Simulation summary

- orthorhombic rubidium protactinium tin sulfide (RbPaSnS₄) in Imma: r²SCAN+rVV10 CBM effective mass 4.70 m_0